First-principles data

Within r2SCAN+rVV10, tetragonal SrFeB [P4/nmm, #129] is found to have an imaginary dielectric function ε_2 (interband only) at 0.5 eV of 13, an imaginary dielectric function ε_2 (interband only) at 0.75 eV of 29, an imaginary dielectric function ε_2 (interband only) at 1 eV of 17, an imaginary dielectric function ε_2 (interband only) at 1.25 eV of 13, an imaginary dielectric function ε_2 (interband only) at 1.5 eV of 12 and an imaginary dielectric function ε_2 (interband only) at 2 eV of 8.7.
Ni2CuAl [I4/mmm] was studied in r2SCAN, where its imaginary dielectric function ε_2 (interband only) at 3 eV equals 9.0 and its imaginary dielectric function ε_2 (interband only) at 5 eV equals 8.7.
Within r2SCAN+rVV10, monoclinic In5Bi2 [C2/m, #12] is found to have an imaginary dielectric function ε_2 (interband only) at 0.5 eV of 89, an imaginary dielectric function ε_2 (interband only) at 0.75 eV of 70, an imaginary dielectric function ε_2 (interband only) at 1 eV of 72, an imaginary dielectric function ε_2 (interband only) at 1.25 eV of 56, an imaginary dielectric function ε_2 (interband only) at 1.5 eV of 43 and an imaginary dielectric function ε_2 (interband only) at 2 eV of 29.
tetragonal Hf3ZnIn2 [P4/mmm, #123] was studied in r2SCAN, where its imaginary dielectric function ε_2 (interband only) at 3 eV equals 16 and its imaginary dielectric function ε_2 (interband only) at 5 eV equals 11.